Simulation summary

Task: estimate the PET-OMat-S (machine-learned potential) result for V6O7F5 (C2, No. 5).
Answer: energy relative to the Amm2 order with 62% unlike pairs -27.58 meV/atom